DFT results

When a magnesium–oxygen defect pair (Mg_Ga–O_As) in gallium arsenide (GaAs) (in its lowest form at each charge) is calculated with DD-r²SCAN, the relaxation volume in charge state -2 with the Fermi level at the valence band maximum is -14.0 Å³, the relaxation volume for q = -2, E_F at the CBM is -50.3 Å³, the lowest (most negative or least positive) strain derivative of the formation energy among defect orientations, (001) biaxial tension, charge state -2, Fermi level at the valence band maximum is 31 meV/%, the (dE_f/dε_∥)_max over orientations, (001) biaxial strain, tension positive, q = -2, E_F = E_VBM is 163 meV/%, the dE_f/dε for uniaxial stress ∥ [110] (ε > 0 in tension, q = -2, E_F = E_VBM, min. over orientations) is -33 meV/% and the maximum strain derivative of the defect formation energy over orientations, uniaxial tension along [110], charge state -2, Fermi level at the VBM is 98 meV/%. We ran HSE06 on vanadium substituting for zinc in zinc oxide (ZnO) (in its lowest form at each charge) (remark: not checked against measurements) and found that its relaxation volume in charge state +1 with the Fermi level at the valence band maximum is 2.6 Å³, its relaxation volume for q = +1, E_F at the CBM is 5.1 Å³, its dE_f/dε_∥ ((001) biaxial strain, tension positive, charge state +1, E_F = E_VBM) is -50 meV/% and its rate of change of formation energy with axial tensile strain, stress applied along [100] only, charge +1, electron chemical potential at the valence band maximum is -14 meV/%.